Simulation summary

PtLiSi (space group F-43m), +3% biaxial strain in the (001) plane by DFT-PBEsol => lowest ω_opt(Γ) (< 0 if imaginary) 247.6 cm^-1